r2SCAN on HSE06 geometries predicts that the iron–indium complex (Fe_Ga–In_Ga) in beta-Ga2O3 (C2/m) (charge +1, spin 2, on the Ga site with 6 O at a mean 2.00 Å and the Ga site with 6 O at a mean 2.00 Å, about C1 symmetry, nucleus: O with 3 Ga at 1.86 to 2.07 Å and 1 Fe at 2.10 Å, 2.1 Å from the atom with the most spin) (remark: the ground state is unsure; in a test radical the isotropic part was over 25% off the all-electron value) has an isotropic ¹⁷O hyperfine coupling a of -14.7 MHz and an axial ¹⁷O hyperfine coupling b (A∥ = a + 2b) of -4.66 MHz.
HSE06 gives cobalt replacing titanium in rutile TiO2 (P42/mnm) (charge 0, spin 1/2, about C1 symmetry, nucleus: O with 1 Co at 1.89 Å and 2 Ti at 1.92 to 1.98 Å, 1.89 Å from the atom with the most spin, mean of 3 alike) (remark: a lower, rearranged state exists) an isotropic ¹⁷O hyperfine coupling a of -1.08 MHz, an axial ¹⁷O hyperfine coupling b (A∥ = a + 2b) of 7.40 MHz, a quadrupole coupling eQVzz/h of ¹⁷O of -5.73 MHz, a field-gradient asymmetry η of 0.46, a net spin on the atom (in its Voronoi cell) of -0.021 electrons and a net p spin on the atom (in its PAW sphere) of -0.019 electrons.
r2SCAN on HSE06 geometries predicts that palladium replacing hafnium in monoclinic HfO2 (P21/c) (charge +2, spin 1, about C1 symmetry, nucleus: O with 3 Hf at 2.03 to 2.19 Å, 2.7 Å from the atom with the most spin) (remark: in a test radical the isotropic part was over 25% off the all-electron value) has an isotropic ¹⁷O hyperfine coupling a of -8.32 MHz and an axial ¹⁷O hyperfine coupling b (A∥ = a + 2b) of -7.36 MHz.
r2SCAN on HSE06 geometries gives the lanthanum–silicon complex (La_Zr–Si_Hf) in ordered Hf0.5Zr0.5O2 (Pc) (polar orthorhombic phase, Hf and Zr in alternate (001) planes, charge 0, spin 1/2, about C1 symmetry, nucleus: O with 1 Si at 1.70 Å, 2 Zr at 2.27 to 2.41 Å and 1 Hf at 2.71 Å, 2.59 Å from the atom with the most spin) (remark: a lower, rearranged state exists; in a test radical the isotropic part was over 25% off the all-electron value) an isotropic ¹⁷O hyperfine coupling a of -4.85 MHz and an axial ¹⁷O hyperfine coupling b (A∥ = a + 2b) of -4.27 MHz.